Calculated properties

orthorhombic YCoZn<sub>4</sub> (Pmma, orthorhombic) | r²SCAN | largest magnetic moment from the spin density integrated over an atomic sphere 0.89 μ_B
monoclinic CuP<sub>2</sub>TeO<sub>8</sub> (P2<sub>1</sub>/m, monoclinic) | r²SCAN+U | largest magnetic moment from the spin density integrated over an atomic sphere 0.74 μ_B
triclinic GeVSe<sub>3</sub> (P-1, triclinic) | r²SCAN+rVV10 | largest magnetic moment from the spin density integrated over an atomic sphere 1.81 μ_B
tetragonal AlTaVO<sub>6</sub> (P4<sub>2</sub>nm, tetragonal) | r²SCAN+U | largest magnetic moment from the spin density integrated over an atomic sphere 0.82 μ_B | avg. spin splitting (VBM − 1 eV to VBM) 0.041 eV | mean spin-splitting energy over the first 1 eV of the unoccupied bands 0.054 eV | energy of the most stable non-altermagnetic spin configuration with respect to the most stable altermagnetic one -0.1 meV per magnetic atom
orthorhombic K<sub>2</sub>Fe<sub>2</sub>O(AsO<sub>4</sub>)<sub>2</sub> (Pnma, orthorhombic) | r²SCAN+U | largest magnetic moment from the spin density integrated over an atomic sphere 3.94 μ_B | avg. spin splitting (VBM − 1 eV to VBM) 0.001 eV | mean spin-splitting energy over the first 1 eV of the unoccupied bands 0.00 eV | energy of the most stable non-altermagnetic spin configuration with respect to the most stable altermagnetic one 0.0 meV per magnetic atom
triclinic NaFe<sub>2</sub>Mo<sub>3</sub>O<sub>12</sub> (P-1, triclinic) | r²SCAN+U | largest magnetic moment from the spin density integrated over an atomic sphere 4.00 μ_B
orthorhombic NaCrTiO<sub>4</sub> (Imma, orthorhombic) | r²SCAN+U | largest magnetic moment from the spin density integrated over an atomic sphere 2.47 μ_B | energy of the most stable non-altermagnetic spin configuration with respect to the most stable altermagnetic one -3.6 meV per magnetic atom
hexagonal CrFeB (P-62m, hexagonal) | r²SCAN | largest magnetic moment from the spin density integrated over an atomic sphere 1.68 μ_B